Calculated properties

Crystal & Space group & System & Theory & Result \\
\hline
WMoSe$_4$ & P2$_1$/m & +2.4% uniaxial deformation along [100], cell otherwise fixed & PBE+D3(BJ) & mean nearest-neighbour distance 2.546 angstrom; smallest first-neighbour distance of molybdenum 2.508 angstrom; maximum first-shell Mo–neighbour separation r$_{max}$ 2.834 angstrom \\
AgCuSn$_2$ & P4mm & - & rev-vdW-DF2 & mean nearest-neighbour distance 2.818 angstrom; lattice parameter a 3.208 angstrom; length of lattice vector c 7.978 angstrom; average distance from the Sn site to its first coordination shell 3.189 angstrom \\
ScTlS$_2$ & P6$_3$/mmc & +2.4% (10$\bar{1}$0) biaxial strain, out-of-plane dimension fixed & GGA-PBE & mean nearest-neighbour distance 2.784 angstrom; smallest first-neighbour distance of thallium 3.272 angstrom; maximum first-shell Tl–neighbour separation r$_{max}$ 3.297 angstrom \\
In5As4Sb & I-4m2 & +2.25% shear strain between [100] and [001] & GGA-PBEsol & mean nearest-neighbour distance 2.655 angstrom; smallest first-neighbour distance of antimony 2.767 angstrom; maximum first-shell Sb–neighbour separation r$_{max}$ 2.788 angstrom \\
YTiZr2 & P3m1 & -1.5% biaxial strain in the (0001) plane, other dimensions held & GGA-PBE & mean nearest-neighbour distance 3.057 angstrom; smallest first-neighbour distance of zirconium 2.969 angstrom; maximum first-shell Zr–neighbour separation r$_{max}$ 3.412 angstrom \\
tin disulfide & Fd$\bar{3}$m & +1.6% uniaxial deformation along [111], cell otherwise fixed & GGA-PBEsol & mean nearest-neighbour distance 2.576 angstrom; smallest first-neighbour distance of tin 2.572 angstrom; maximum first-shell Sn–neighbour separation r$_{max}$ 2.585 angstrom \\
Li$_8$HfO$_6$ & R$\bar{3}$ & +3% (0001) biaxial strain, out-of-plane dimension fixed & GGA-PBEsol & mean nearest-neighbour distance 1.974 angstrom; smallest first-neighbour distance of lithium 1.934 angstrom; maximum first-shell Li–neighbour separation r$_{max}$ 2.674 angstrom \\
AlLi & P$\bar{6}$m2 & same cell size and shape as AlZn & GGA-PBEsol & mean nearest-neighbour distance 2.795 angstrom; mean bond length between the Li site and its 12 nearest neighbours 2.797 angstrom \\
InGa$_2$AlAs$_4$ & R3m & -3% uniaxial deformation along [0001], cell otherwise fixed & GGA-PBE & mean nearest-neighbour distance 2.468 angstrom; smallest first-neighbour distance of aluminum 2.426 angstrom; maximum first-shell Al–neighbour separation r$_{max}$ 2.496 angstrom \\
HfO2 & Pca21 & +3% uniaxial strain along [100], other dimensions held & GGA-PBE & mean nearest-neighbour distance 2.062 angstrom; smallest first-neighbour distance of hafnium 2.040 angstrom; maximum first-shell Hf–neighbour separation r$_{max}$ 2.419 angstrom \\
yttrium tantalate & P$\bar{4}$m2 & same cell size and shape as ScTaO$_4$ & GGA-PBE & mean nearest-neighbour distance 2.095 angstrom; mean bond length between the Y site and its 4 nearest neighbours 2.165 angstrom \\
CoAuSn$_8$ & C222 & same cell size and shape as PdAuSn$_8$ & GGA-PBEsol & mean nearest-neighbour distance 2.710 angstrom; mean bond length between the Co site and its 8 nearest neighbours 2.692 angstrom \\
LaCuZn & Imm2 & same cell size and shape as CeCuZn & GGA-PBE & mean nearest-neighbour distance 2.761 angstrom; mean bond length between the La site and its 14 nearest neighbours 3.159 angstrom \\
HfMoS$_4$ & - & nanosheet, +2.25% in-plane biaxial strain & GGA-PBEsol & mean nearest-neighbour distance 2.452 angstrom; out-of-plane distance between the outermost atoms 3.109 angstrom; smallest first-neighbour distance of sulfur 2.426 angstrom; maximum first-shell S–neighbour separation r$_{max}$ 2.594 angstrom \\
lead metasilicate & Pm$\bar{3}$m & +6.75% shear deformation between [001] and [110] & GGA-PBEsol & mean nearest-neighbour distance 1.998 angstrom; smallest first-neighbour distance of oxygen 1.856 angstrom; maximum first-shell O–neighbour separation r$_{max}$ 1.857 angstrom \\
HfTiGe$_2$ & Cmmm & same cell size and shape as HfTiSi$_2$ & GGA-PBEsol & mean nearest-neighbour distance 2.629 angstrom; mean bond length between the Ge site and its 12 nearest neighbours 2.819 angstrom \\